Computed values

At the HISS level, the O$_{\mathrm{i}}$–C$_{\mathrm{i}}$ complex in 4H-SiC (net spin 1 μB at charge -1 and 0 μB at charge -2) (remark: such values missed their lab check) shows a relaxation energy (charge -1, from the geometry of charge -2) of 1.00 eV, a Huang Rhys factor (charge -1, from the geometry of charge -2) of 23, an effective phonon energy (charge -1, along the -1/-2 configuration coordinate) of 41 meV, a relaxation energy (charge -2, from the geometry of charge -1) of 0.59 eV, a Huang Rhys factor (charge -2, from the geometry of charge -1) of 9.6 and an effective phonon energy (charge -2, along the -1/-2 configuration coordinate) of 57 meV.
At the DD-r2SCAN level, a Ge$_{\mathrm{Zn}}$ center in ZnTe (net spin 1 μB at charge +1 and 0 μB at charge 0) (remark: such values missed their lab check) shows a relaxation energy (charge +1, from the geometry of charge 0) of 0.25 eV, a Huang Rhys factor (charge +1, from the geometry of charge 0) of 16, an effective phonon energy (charge +1, along the +1/0 configuration coordinate) of 14 meV, a relaxation energy (charge 0, from the geometry of charge +1) of 0.27 eV, a Huang Rhys factor (charge 0, from the geometry of charge +1) of 18 and an effective phonon energy (charge 0, along the +1/0 configuration coordinate) of 14 meV.
According to HSE06, the H$_{\mathrm{i}}$–Hf$_{\mathrm{Al}}$ complex in alpha-Al$_2$O$_3$ (net spin 0 μB at charge +2 and 1 μB at charge +1, in a metastable form at charge +2) (remark: one charge is never the lowest (negative U); the pair isn't bound at some charges; such values missed their lab check) has a relaxation energy (charge +2, from the geometry of charge +1) of 4.63 eV and a relaxation energy (charge +1, from the geometry of charge +2) of 2.20 eV.
According to DD-r2SCAN, the v$_{\mathrm{O}}$–W$_{\mathrm{Hf}}$ complex in m-HfO$_2$ (on the O site with 3 Hf neighbours at a mean 2.08 Å, net spin 1 μB at charge +3 and 2 μB at charge +2) (remark: the spin is unsure; the pair isn't bound at some charges; such values missed their lab check) has a relaxation energy (charge +3, from the geometry of charge +2) of 1.10 eV, a Huang Rhys factor (charge +3, from the geometry of charge +2) of 24, an effective phonon energy (charge +3, along the +3/+2 configuration coordinate) of 39 meV, a relaxation energy (charge +2, from the geometry of charge +3) of 1.10 eV, a Huang Rhys factor (charge +2, from the geometry of charge +3) of 25 and an effective phonon energy (charge +2, along the +3/+2 configuration coordinate) of 38 meV.
At the HSE06 level, a Mg$_{\mathrm{In}}$ center in bixbyite In$_2$O$_3$ (on the In site with 6 O neighbours at a mean 2.19 Å, net spin 2 μB at charge +1 and 1 μB at charge 0) (remark: the same atoms are lower as another defect; from an extrapolated curve; such values missed their lab check) shows a relaxation energy (charge +1, from the geometry of charge 0) of 0.70 eV and a Huang Rhys factor (charge +1, from the geometry of charge 0) of 25.
At the HISS level, N on O's site next to interstitial F in α-quartz SiO2 (P3221) (net spin 0 μB at charge 0 and 1 μB at charge -1) (remark: a lower electronic state was found; such values missed their lab check) shows a relaxation energy (charge 0, from the geometry of charge -1) of 4.02 eV.
At the DD-r2SCAN level, a v$_{\mathrm{O}}$ center in α-SnO (#129) (net spin 0 μB at charge +2 and 1 μB at charge +1) (remark: one charge is never the lowest (negative U); from an extrapolated curve; such values missed their lab check) shows a relaxation energy (charge +1, from the geometry of charge +2) of 0.69 eV and a Huang Rhys factor (charge +1, from the geometry of charge +2) of 35.
According to DD-r2SCAN, the v$_{\mathrm{O}}$–In$_{\mathrm{Zn}}$ complex in ZnO (net spin 0 μB at charge +3 and 1 μB at charge +2, in a metastable form at charge +3) (remark: one charge is never the lowest (negative U); the pair isn't bound at some charges; such values missed their lab check) has a relaxation energy (charge +3, from the geometry of charge +2) of 1.06 eV and a relaxation energy (charge +2, from the geometry of charge +3) of 1.47 eV.
According to HSE06, the Si$_{\mathrm{i}}$–As$_{\mathrm{Si}}$ complex in Si (net spin 1 μB at charge +2 and 0 μB at charge +1, in a metastable form at charge +1) (remark: one charge is never the lowest (negative U); it has rearranged away from the named sites; the pair isn't bound at some charges; such values missed their lab check) has a relaxation energy (charge +2, from the geometry of charge +1) of 0.29 eV, a Huang Rhys factor (charge +2, from the geometry of charge +1) of 14, an effective phonon energy (charge +2, along the +2/+1 configuration coordinate) of 20 meV, a relaxation energy (charge +1, from the geometry of charge +2) of 0.20 eV, a Huang Rhys factor (charge +1, from the geometry of charge +2) of 13 and an effective phonon energy (charge +1, along the +2/+1 configuration coordinate) of 15 meV.
According to HSE06, a Ta$_{\mathrm{Zr}}$ center in monoclinic ZrO$_2$ (net spin 0 μB at charge +1 and 1 μB at charge 0) (remark: such values missed their lab check) has a relaxation energy (charge +1, from the geometry of charge 0) of 0.84 eV, a Huang Rhys factor (charge +1, from the geometry of charge 0) of 13, an effective phonon energy (charge +1, along the +1/0 configuration coordinate) of 56 meV and an effective phonon energy (charge 0, along the +1/0 configuration coordinate) of 53 meV.
According to DD-r2SCAN, an Ag$_{\mathrm{Ti}}$ center in tetragonal TiSrO$_3$ (#140) (net spin 2 μB at charge -1 and 1 μB at charge -2) (remark: depends on the cell's size; may include a distortion of the host itself; such values missed their lab check) has a relaxation energy (charge -1, from the geometry of charge -2) of 1.01 eV, a Huang Rhys factor (charge -1, from the geometry of charge -2) of 39, an effective phonon energy (charge -1, along the -1/-2 configuration coordinate) of 20 meV, a relaxation energy (charge -2, from the geometry of charge -1) of 1.05 eV, a Huang Rhys factor (charge -2, from the geometry of charge -1) of 40 and an effective phonon energy (charge -2, along the -1/-2 configuration coordinate) of 20 meV.
At the HSE06 level, a Ca$_{\mathrm{Sn}}$ center in cassiterite (SnO$_2$) (net spin 3 μB at charge +1 and 2 μB at charge 0) (remark: the spin is unsure; from an extrapolated curve; such values missed their lab check) shows a relaxation energy (charge +1, from the geometry of charge 0) of 1.01 eV and a Huang Rhys factor (charge +1, from the geometry of charge 0) of 31.